r2SCAN ΔSCF gives Si on Ga's site next to a vacancy of Ga in InGaZnO4 (P2/m) (Ga and Zn ordered in rows, charge -2, atom: O with 1 Ga at 1.80 Å and 2 Zn at 1.89 to 2.00 Å, 2.2 Å from the defect) (remark: such values missed their lab check) an oxygen 1s core-electron binding energy minus its value at the same site in the defect-free lattice of -1.85 eV, an O 1s BE shift referenced to the mean over O sites in the pristine host of -1.58 eV, an initial-state O 1s binding-energy shift with respect to the corresponding site in the pristine crystal of -1.88 eV and a screening contribution to the O 1s binding-energy shift with respect to the corresponding site in the pristine crystal of 0.03 eV.